Simulation summary

| formula | space group | case | method | result |
|---|---|---|---|---|
| BaNiRhP2 | I-4m2 | - | HSE06 | lowest optical phonon at the zone centre (negative if imaginary) 81.76 cm⁻¹ |
| ZnIr2Sn2 | P-3m1 | - | MACE-MPA-0 (machine-learned potential) | lowest optical phonon at the zone centre (negative if imaginary) 74.10 cm⁻¹ |
| tetradymite Bi2Te2S | - | - | r²SCAN+rVV10 | lowest optical phonon at the zone centre (negative if imaginary) 36.26 cm⁻¹ |
| GaB2P3 | P3m1 | P = 8 GPa | PBEsol | lowest optical phonon at the zone centre (negative if imaginary) 95.44 cm⁻¹ |
| HfZr2Cu | P4/mmm | - | LDA | lowest optical phonon at the zone centre (negative if imaginary) 92.88 cm⁻¹ |
| YZnSn2 | P4/nmm | -1% biaxial strain in the (001) plane | HSE06 | lowest optical phonon at the zone centre (negative if imaginary) 60.70 cm⁻¹ |
| Ga2AlBP4 | P3m1 | +3% (10-10) biaxial strain, out-of-plane dimension fixed | r2SCAN | lowest optical phonon at the zone centre (negative if imaginary) 77.14 cm⁻¹ |
| ordered Ta0.75Nb0.25 | Fm-3m | - | PET-OMAD-S (machine-learned potential) | lowest optical phonon at the zone centre (negative if imaginary) 95.32 cm⁻¹ |
| In2Ga2PAs3 | P3m1 | uniaxial strain ∥ [0001]: +1.2% | PBEsol | lowest optical phonon at the zone centre (negative if imaginary) 38.08 cm⁻¹ |
| Zn4SeS2Te | I-4 | -1% biaxial strain in the (100) plane | PBEsol | lowest optical phonon at the zone centre (negative if imaginary) 69.48 cm⁻¹; mean electronic relative permittivity 7.261; long-wavelength refractive index (mean over directions) 2.695 |
| NbWSiC3 | P3m1 | (10-10)-plane biaxial strain: +1.6% | PBEsol | lowest optical phonon at the zone centre (negative if imaginary) 81.18 cm⁻¹ |
| W3MoS3Se5 | P3m1 | P = 1.5 GPa | HSE06+D3(BJ) | lowest optical phonon at the zone centre (negative if imaginary) 25.65 cm⁻¹ |
| Zn2SnSiO6 | R3 | - | PBEsol | lowest optical phonon at the zone centre (negative if imaginary) 109.9 cm⁻¹; mean electronic relative permittivity 4.512; long-wavelength refractive index (mean over directions) 2.124; birefringence (extraordinary less ordinary index) -0.032 |
| YScCu2O4 | P-3m1 | - | MACE-MPA-0+D3(BJ) (machine-learned potential) | lowest optical phonon at the zone centre (negative if imaginary) 35.68 cm⁻¹ |
| Pd2PtSn | P4/mmm | -4.5% biaxial strain in the (001) plane | HSE06 | lowest optical phonon at the zone centre (negative if imaginary) 77.10 cm⁻¹ |
| MgIr2Ga | P4/mmm | (100)-plane biaxial strain: -0.75% | PBEsol | lowest optical phonon at the zone centre (negative if imaginary) 84.25 cm⁻¹ |